First-principles data

bare (100) face of Si with tilted dimers in p(2×2) periodicity, one impact of a neutral 50 eV Ar atom, incidence: normal, aim offset: 0.1 Å from the highest Si, impact parameters: 0.10 Å (Si, top) and 1.82 Å (Si, 1.4 Å below top), slab: 0 K, depth origin: highest host atom (negative = above); r²SCAN molecular dynamics (remark: one trajectory, not a mean); projectile–nearest-atom separation at 33.1 fs 2.68 Å; projectile–nearest-atom separation at 65.4 fs 2.89 Å; projectile–nearest-atom separation at 148.3 fs 3.14 Å; projectile–nearest-atom separation at 226.3 fs 3.07 Å; projectile–nearest-atom separation at 283.3 fs 3.34 Å; projectile–nearest-atom separation at 337.3 fs 4.03 Å
graphite cut parallel to the (0001) plane, one impact of a neutral 30 eV Ar atom, arriving at 90° to the surface plane, directed at a point 0.1 Å from the center of the broadest gap among the uppermost atoms, line of approach 1.32 and 1.36 Å from two top carbon atoms, target at 0 K, depths beneath the host's outermost atom, negative toward the vacuum; r²SCAN molecular dynamics (remark: one trajectory, not a mean); projectile–nearest-atom separation at 1.1 fs 3.43 Å; projectile–nearest-atom separation at 6.5 fs 2.85 Å; projectile–nearest-atom separation at 12 fs 2.30 Å; projectile–nearest-atom separation at 18.4 fs 1.91 Å; projectile–nearest-atom separation at 20 fs 1.88 Å; projectile–nearest-atom separation at 43.9 fs 2.77 Å
clean (100) surface of tungsten, one impact of a neutral 15 eV He atom, θ = 0° from the surface normal, impact parameters b$_{1}$ = 1.21 Å and b$_{2}$ = 1.58 Å (both top-layer W), T$_{slab}$ = 0 K, depth = 0 at the topmost host atom, negative above; r²SCAN molecular dynamics (remark: one trajectory, not a mean); projectile–nearest-atom separation at 18.2 fs 1.45 Å; projectile–nearest-atom separation at 22.2 fs 1.24 Å; projectile–nearest-atom separation at 28.8 fs 1.51 Å; projectile–nearest-atom separation at 38.3 fs 1.61 Å; projectile–nearest-atom separation at 44.7 fs 2.41 Å; projectile–nearest-atom separation at 50.6 fs 3.50 Å
bare Pt(111), one impact of a neutral 6.8 eV Xe atom, incident at 30° from the normal, on a line that passes 0.92 Å from Pt at the top and 1.86 Å from Pt at the top, slab at 0 K, depths below the host's highest atom, negative above it; r²SCAN molecular dynamics (remark: one trajectory, not a mean); projectile–nearest-atom separation at 1.3 fs 4.43 Å; projectile–nearest-atom separation at 24.1 fs 3.81 Å; projectile–nearest-atom separation at 44.5 fs 3.27 Å; projectile–nearest-atom separation at 65.2 fs 2.79 Å; projectile–nearest-atom separation at 86.9 fs 2.42 Å; projectile–nearest-atom separation at 113.9 fs 2.18 Å
clean (111) surface of copper, one impact of a neutral 15 eV Ar atom, incidence: normal, aim offset: 0.1 Å from the highest Cu, impact parameters: 0.10 Å (Cu, top) and 1.36 Å (Cu, 2.1 Å below top), slab: 0 K, depth origin: highest host atom (negative = above); r²SCAN molecular dynamics (remark: one trajectory, not a mean); projectile–nearest-atom separation at 1.3 fs 3.99 Å; projectile–nearest-atom separation at 8.9 fs 3.34 Å; projectile–nearest-atom separation at 16.6 fs 2.69 Å; projectile–nearest-atom separation at 24.4 fs 2.05 Å; projectile–nearest-atom separation at 35.1 fs 1.50 Å; projectile–nearest-atom separation at 60.2 fs 3.02 Å
fluorinated monoclinic HfO$_{2}$($\bar{1}$11) at a coverage of 18.3 F nm⁻², one impact of a neutral 35 eV Ar atom, θ = 0° from the surface normal, impact parameter b = 1.14 Å (F, height 1.0 Å) and 1.30 Å (Hf, depth 0.5 Å), T$_{slab}$ = 0 K, depth = 0 at the topmost host atom, negative above; r²SCAN molecular dynamics (remark: one trajectory, not a mean); projectile–nearest-atom separation at 29 fs 1.98 Å; projectile–nearest-atom separation at 39.8 fs 2.01 Å; projectile–nearest-atom separation at 78.3 fs 2.33 Å; projectile–nearest-atom separation at 107.6 fs 2.49 Å; projectile–nearest-atom separation at 121.3 fs 2.88 Å; projectile–nearest-atom separation at 148.2 fs 3.53 Å
rearranged form of amorphous SiO2 with F, one impact of a neutral 25 eV Ar atom, incident along the normal, aimed at a point 0.1 Å from the middle of the widest gap between the top atoms, on a line that passes 1.84 Å from F 0.5 Å below the top and 1.56 Å from O 1.2 Å below the top, slab at 0 K, depths below the host's highest atom, negative above it; r²SCAN molecular dynamics (remark: one trajectory, not a mean; a learned potential made the glass); projectile–nearest-atom separation at 39.8 fs 2.41 Å; projectile–nearest-atom separation at 47 fs 2.13 Å; projectile–nearest-atom separation at 55.6 fs 1.73 Å; projectile–nearest-atom separation at 118 fs 2.68 Å; projectile–nearest-atom separation at 224.2 fs 2.87 Å; projectile–nearest-atom separation at 335.9 fs 2.87 Å
single-layer MoS$_{2}$, one impact of a neutral 25 eV Ar atom, arriving at 90° to the surface plane, directed at a point 0.1 Å from the center of the broadest gap among the uppermost atoms, line of approach 1.73 and 1.87 Å from two top sulfur atoms, target at 0 K, depths beneath the host's outermost atom, negative toward the vacuum; r²SCAN molecular dynamics (remark: one trajectory, not a mean); projectile–nearest-atom separation at 80.6 fs 2.43 Å; projectile–nearest-atom separation at 164.8 fs 2.15 Å; projectile–nearest-atom separation at 261.8 fs 2.51 Å; projectile–nearest-atom separation at 307.9 fs 3.09 Å; projectile–nearest-atom separation at 334.2 fs 4.07 Å
rearranged form of amorphous Si3N4 with NH2 and NH, one impact of a neutral 25 eV Ar atom, incident along the normal, on a line that passes 1.32 Å from N 3.1 Å below the top and 1.86 Å from N 2.8 Å below the top, slab at 0 K, depths below the host's highest atom, negative above it; r²SCAN molecular dynamics (remark: one trajectory, not a mean; a learned potential made the glass); projectile–nearest-atom separation at 35.3 fs 1.62 Å; projectile–nearest-atom separation at 53.1 fs 2.07 Å; projectile–nearest-atom separation at 82.7 fs 2.61 Å; projectile–nearest-atom separation at 112.5 fs 2.33 Å; projectile–nearest-atom separation at 143.8 fs 2.61 Å; projectile–nearest-atom separation at 175 fs 3.29 Å